DFT results

A (110)-oriented surface of Sc₄RuPd₃ (P4/mmm, #123) (11.3 Å slab) was studied in HSE06 (remark: doubtful), where its N(E) within ~0.2 eV of EF equals 0.517 states/eV per atom. Hf_Ta⁰ (next to 4 Hf, 4 Si and 7 Ta) in HfTa₃Si₂ (Fmm2, #42) (36-atom simulation cell) was studied in r2SCAN, where its N(E) within ~0.4 eV of EF equals 0.517 states/eV per atom. A (001)-oriented surface of Mg₃WN₃ (Cmcm, #63) (6.6 Å slab) was studied in r2SCAN, where its specific surface energy equals 1.09 J m⁻². Within HSE06, TiIrZnGa (F-43m) is found to have a calculated lowest direct bandgap of 1.108 eV. A 2D sheet of Pd₂Te₂SeS was studied in rVV10, where its N(E) within ~0.4 eV of EF equals 0.503 states/eV per atom. Within HSE06, SrInSnH (P3m1, #156) is found to have a lattice parameter along the a axis of 4.669 Å, a cell parameter along the c axis of 5.257 Å, a calculated density of 5.389 g cm⁻³, a ⟨dNN⟩ of 2.342 Å and a Sr–neighbour distance averaged over the 3 closest atoms of 2.716 Å. Va_Hf⁰ in HfVMn₄ (F4̄3m, #216) (24-atom simulation cell) was studied in LDA, where its N(E) within ~0.4 eV of EF equals 1.504 states/eV per atom, its electron spin polarization in an energy window around EF equals 14.14 %, its total magnetic moment per cell equals 7.868 μ_B and its maximum local spin moment equals 1.104 μ_B. Within r2SCAN, v_Zr⁰ in ZrAuZn₄ (P6/mmm, #191) (36-atom simulation cell) is found to have a mean outward NN displacement Δr around the defect of -0.078 Å and a largest atomic shift in the host crystal of 0.089 Å. Within HISS, Si_Ga (6-fold site) in Ca₃Cu₂Ga₉ (Immm, #71) (5.56% Si-doped) is found to have a N(E) within ~0.4 eV of EF of 0.189 states/eV per atom. Hf₃SnO₈ (P2, #3) was studied in GW (G0W0 from r2SCAN), where its calculated largest spacing between adjacent energy levels near the Fermi level equals 5.764 eV and its calculated E_gap (HOMO-LUMO) equals 5.764 eV. A 2D sheet of TiBi (P4/nmm, #129) (3-layer) was studied in WC, where its calculated band-gap energy equals 0.00 eV. Y_Ca in CaMgAl₄ (F4̄3m, #216) (1 in every 8 substituted) was studied in OFR2, where its ΔE_sub equals -0.70 eV. Within r2SCAN+D3(BJ), a 2D sheet of In₄S₃Se₃ (Pm, #6) (2-layer) is found to have a ⟨dNN⟩ of 2.557 Å, a thickness excluding van der Waals radii of 25.40 Å and a mean interlayer d-spacing of 13.63 Å. Within LDA, a (0001) thin film of Pt₂In₃ (roughly 11 Å in thickness, outermost In sites occupied by Zn) is found to have a N(E) within ~0.2 eV of EF of 0.389 states/eV per atom. A (010)-oriented surface of Sr₄SbBr₅ (C2/m, #12) (9.2 Å slab) was studied in GAM (remark: doubtful: it includes the strain energy of another functional's geometry), where its specific surface energy equals 0.34 J m⁻². Within LDA, AuAsO4 (I-4) is found to have an average ε∞ of 4.959, a long-wavelength index of refraction (isotropic average) of 2.227 and a signed birefringence (nε − nω) of -0.547. A (101̄0)-oriented surface of Rb₂KRhCl₆ (P3̄m1, #164) (12.1 Å slab) was studied in r2SCAN, where its electron affinity χ equals 3.30 eV. A (010)-oriented surface of NbRu₄CuAl₄ (Amm2, #38) (4.2 Å slab) was studied in BEEF-vdW, where its work function equals 4.83 eV. Within HSE06, LiO2 (P21/c) (remark: doubtful: a missing or small moment may come from starting with too little spin, or none) is found to have a calculated largest spacing between adjacent energy levels near the Fermi level of 4.418 eV and a calculated E_gap (HOMO-LUMO) of 1.984 eV. Bᵢ⁰ in Zr₅RhZn₄ (P4/mmm, #123) (pure-element reservoirs, 40-atom supercell) was studied in PBEsol, where its energy of formation equals 0.00 eV. The (110) surface of BaPtPdAl2 (Cmme) (8.9 Å film) was studied in r2SCAN+SOC (remark: doubtful: it includes the strain energy of another functional's geometry), where its specific surface energy equals 0.88 J m⁻². Zr_Lu in LuCuPbSe₃ (Cmcm, #63) (1 in every 6 substituted) was studied in HSE06 (remark: doubtful: it includes the strain energy of another functional's geometry), where its ΔE_sub equals 1.83 eV. Within vdW-DF2, Si_N in P₄N₃Cl₁₁ (R3, #146) (1 in every 6 substituted) is found to have a total magnetic moment per cell of 1.002 μ_B and a maximum local spin moment of 0.234 μ_B. Within PBEsol, Al_Ti⁰ in Ti₂MnFePt₂Al₂ (P4̄m2, #115) (32-atom simulation cell) is found to have a N(E) within ~0.4 eV of EF of 0.367 states/eV per atom, an electron spin polarization in an energy window around EF of 31.64 %, a total magnetic moment per cell of 3.001 μ_B and a maximum local spin moment of 1.077 μ_B. Rh_Cu in fcc copper (1 in every 27 substituted) was studied in HSE06 (remark: doubtful: it includes the strain energy of another functional's geometry), where its ΔE_sub equals -0.38 eV. Within r2SCAN, a (001) film of PtPd3Ag2 (about 8 Å thick (on the ordered crystal's own axes), with Cd for the outermost Ag) is found to have a work function of 4.40 eV. S_P in AcZnPO (P4/nmm, #129) (1 in every 8 substituted) was studied in HSE06, where its calculated largest spacing between adjacent energy levels near the Fermi level equals 1.282 eV and its calculated E_gap (HOMO-LUMO) equals 0.000 eV. Within LDA, a 2D sheet of CaTlSCl (R3m, #160) (3-layer) (remark: doubtful) is found to have an electron affinity χ of 7.05 eV. Within HSE06, the (101) surface of Sc2S (P4/nmm) (10.1 Å film) is found to have a N(E) within ~0.2 eV of EF of 0.648 states/eV per atom. Fe₄As₄Sb₃P (Cm, #8) was studied in PET-OMat-S (machine-learned potential), where its isotropic shear modulus μ (Hill approximation) equals 74.29 GPa, its polycrystalline Young's modulus (Hill) equals 183.5 GPa, its highest Γ-point phonon frequency of the simulation cell equals 361.2 1/cm, its enthalpy of mixing ΔH_mix from the P2/m end members FeAsP and FeAsSb equals -3.953 meV atom⁻¹, its Poisson's ratio (Voigt–Reuss–Hill average) equals 0.235 and its vL (polycrystal) equals 5.325 km/s. V_Cr⁰ (site 1 of 3) in pseudo-hollandite TlCr₅S₈ (pure-element reservoirs, 28-atom supercell) was studied in PET-OMat-S (machine-learned potential) (remark: not the ground state), where its energy of formation equals 2.87 eV. Within optPBE-vdW, Ga_Al in TaCu₂Al (P4mm, #99) (1 in every 8 substituted) is found to have a N(E) within ~0.4 eV of EF of 0.387 states/eV per atom.